DFT results

| Compound | Symmetry | Case | Method | Remark | Hole conductivity effective mass (directional harmonic mean) [mₑ] |
|---|---|---|---|---|---|
| Al2 Ga2 N7 Sc3 | I4mm | - | DFT-r2SCAN | - | 0.368 |
| β-Li3TaO4 | C2/c | +2% [001] uniaxial strain | DFT-r2SCAN | doubtful | 2.087 |
| Li2Ta2SeO3 | P3m1 | - | DFT-HSE06 | doubtful | 0.698 |
| SnGeO4 | P21/c | - | DFT-r2SCAN | - | 1.440 |
| Nb2Sn3S10 | C2/m | +3% shear strain between [010] and [100] | optB88-vdW | doubtful | 0.852 |
| Ca1 K2 Se2 | P-3m1 | under biaxial strain of +0.8% in the (10-10) plane | PBEsol+D3(BJ) | doubtful | 2.301 |
| I1 O1 Sc1 | C2/m | - | r²SCAN+D3(BJ) | - | 0.716 |
| TiBr2I2 | Cmmm | +1.8% shear strain between [001] and [100] | rev-vdW-DF2 | doubtful: the gap is so narrow that the bands may be inverted | 1.207 |
| BaPbHf2O6 | Pmm2 | - | mBJ | doubtful | 1.832 |
| Hf2ZrSn2S10 | P-3m1 | - | r²SCAN+D3(BJ) | - | 1.113 |
| Ca1 La2 Nb2 O9 | I4/mmm | - | LAK | doubtful | 2.602 |
| Cs2 F1 Nb1 O3 | I4mm | lattice parameters set to Rb2NbO3F values | DFT-PBEsol | - | 1.604 |
| CH4N2S | P21/c | under 8 GPa | rVV10 | - | 1.488 |
| H6 N4 Ni1 O4 | C2/m | under 4 GPa | r²SCAN+rVV10 | doubtful | 6.802 |
| Ge4 Pb1 Se3 Te2 | I4mm | - | DFT-r2SCAN | doubtful: the gap is so narrow that the bands may be inverted | 0.095 |
| Mg1 O6 Sc2 Sn1 | R3 | - | MS-B86bl | doubtful | 1.619 |